First-principles data

[r²SCAN] tetragonal BeNaAgSiSe₄ (I4̄), ordered I4̄ structure with 33% unlike-atom pairs: E_form = -0.62 eV atom⁻¹
[PBEsol] Hf3TiP4 (P-6m2), P-6m2 order with 0% unlike pairs: E_form = -1.34 eV atom⁻¹
[HSE06+D3(BJ)] triclinic C₆H₅IN₂ (P1̄): E_form = 0.00 eV atom⁻¹
[HSE06] Mg6Zn4CdSi (Cmmm): E_form = -0.01 eV atom⁻¹
[SevenNet-0 (machine-learned potential)] tetragonal Mg₂ZrTiIr₂Zn₂ (P4̄m2): E_form = -0.51 eV atom⁻¹
[HSE06] monoclinic C₁₈H₁₉F₂FeN₆O₃S₂ (Cc) (remark: doubtful: it includes the strain energy of another functional's geometry): E_form = -0.25 eV atom⁻¹
[PBEsol] URhAl (P-62m): E_form = -0.45 eV atom⁻¹
[PBEsol] tetragonal BaPdGa₆ (P4/mmm): E_form = -0.50 eV atom⁻¹
[GAM] orthorhombic Cu₂CaGeTe₄ (Aem2) (remark: doubtful: it includes the strain energy of another functional's geometry): E_form = -0.16 eV atom⁻¹
[PBEsol] BaNb4O6 (P4/mmm): E_form = -2.58 eV atom⁻¹
[SevenNet-l3i5+D3(BJ) (machine-learned potential)] tetragonal NaLaSn₂O₆ (P4/mmm): E_form = -2.19 eV atom⁻¹
[vdW-DF2] hexagonal Co₄PtCu (P6̄) (remark: doubtful: it includes the strain energy of another functional's geometry): E_form = 0.15 eV atom⁻¹
[r²SCAN-L] cubic ReFe₂Al (F4̄3m): E_form = -0.06 eV atom⁻¹
[OFR2] tetragonal Ni₃Pd (I4/mmm), ferromagnetically ordered (remark: doubtful: it includes the strain energy of another functional's geometry): E_form = 0.04 eV atom⁻¹
[vdW-DF-C09] tetragonal Sr₂PtAuIn₁₂ (I4/mmm): E_form = -0.30 eV atom⁻¹
[r²SCAN+D3(BJ)-ATM] K2AgAuSe2 (P-6m2): E_form = -0.80 eV atom⁻¹
[r²SCAN+rVV10] NiTaF6 (Fm-3m): E_form = -2.82 eV atom⁻¹
[r²SCAN] ilmenite-type ZnSnO₃: E_form = -1.75 eV atom⁻¹
[r²SCAN] orthorhombic Sc₄Bi₃Te (Cmmm): E_form = -0.98 eV atom⁻¹
[r²SCAN+rVV10] H4GeNCl3 (R3): E_form = -0.78 eV atom⁻¹
[SevenNet-l3i5 (machine-learned potential)] tetragonal LaAuCuGa₂ (P4/nmm): E_form = -0.59 eV atom⁻¹
[r²SCAN] orthorhombic Ti₃HfC₄ (Cmmm): E_form = -1.04 eV atom⁻¹
[r²SCAN] rhombohedral HfNb₂WC₃ (R3m): E_form = -0.67 eV atom⁻¹
[PBEsol] rhombohedral BaBiSbB₂O₇ (R3): E_form = -2.16 eV atom⁻¹